Simulation summary

Calculations on Zr2SSe3 (P-3m1, no. 164) with PBE+D3(BJ) yield a density of 5.268 g/cm³, a mean distance to the nearest neighbour of 2.642 Å, a lattice constant a of 3.712 Å and a mean distance from the Zr site to its 6 nearest neighbours of 2.654 Å.

With PBEsol, we obtain for cesium monosilicide (I41/acd, no. 142) (+0.75% biaxial strain in the (100) plane) a lattice constant c of 18.35 Å, a density of 3.715 g/cm³, a mean distance to the nearest neighbour of 3.060 Å, a shortest distance from Si to its first shell of neighbours of 2.426 Å, a longest distance from Si to its first shell of neighbours of 2.435 Å and a strain normal to the (100) plane of -0.630 %.